At the rev-vdW-DF2 level, the HCOOH* → HCO* + OH* elementary step on molybdenum (110) with 2.3 acac ligands per square nanometre (1.75 nm² cell, acac: acetylacetonate) (remark: this method missed its lab check on clean surfaces' barriers; the layer rearranges into a higher form than its reference, and a lower one may exist; the layer rearranges into a lower form than its reference; the layer has a lower arrangement that the search missed) shows a reverse activation barrier from the separately adsorbed products of 2.06 eV. According to rev-vdW-DF2, SiH₃CH₃* → SiH₂CH₃* + H* on NiSi(111) (Ni/Si-terminated) with 1.9 nm⁻² of preadsorbed N,N'-dimethylacetamidinate (1.54 nm² cell, Me-amd: N,N'-dimethylacetamidinate) (remark: this method missed its lab check on clean surfaces' barriers; the layer rearranges into a higher form than its reference, and a lower one may exist; the search may have missed a lower arrangement of the layer) has a reverse activation barrier from the separately adsorbed products of 1.37 eV. According to optB88-vdW//rev-vdW-DF2, the reaction SiH3CH3* → CH3* + SiH3* on Si-terminated IrSi(011) (axes b < a < c) precovered with 5.1 F per nm² (lateral cell area: 1.57 nm²) (remark: the same calculation in rev-vdW-DF2 missed its lab check on clean surfaces' barriers; the barrier may be too high, as the path starts above the reactants' lowest state; the surface itself rearranges; the layer rearranges into a higher form than its reference, and a lower one may exist) has a reverse activation barrier from the separately adsorbed products of 3.51 eV and an energy of the transition state relative to the gas-phase reactant of 2.20 eV. At the RPBE//rev-vdW-DF2 level, SiH₄* + F* → SiH₃* + HF* at the Si-terminated (101̄2) facet of NbSi₂ with 16.3 F per nm² already preadsorbed (lateral cell area: 1.53 nm²) (remark: the surface itself rearranges; the layer rearranges into a higher form than its reference, and a lower one may exist; the layer has a lower arrangement that the search missed; may include a further rebuilding of the surface; only an estimate, as no saddle converged) shows a reverse activation barrier from the separately adsorbed products of 1.15 eV. At the optB88-vdW//rev-vdW-DF2 level, the reaction CH3CH2OH* + O* → CH3CH2O* + OH* on Ru(0001) precovered with 9.8 O per nm² (1.02 nm² cell) (remark: the same calculation in rev-vdW-DF2 missed its lab check on clean surfaces' barriers) shows a reverse activation barrier from the separately adsorbed products of 0.12 eV and an energy of the transition state less that on the clean surface, both relative to the gas of 0.47 eV. According to rev-vdW-DF2, HI* → H* + I* on Cl-precovered Rh(111) (7.0 Cl/nm²) (lateral cell area: 1.01 nm²) (remark: this method missed its lab check on clean surfaces' barriers) has a reverse activation barrier from the separately adsorbed products of 1.11 eV.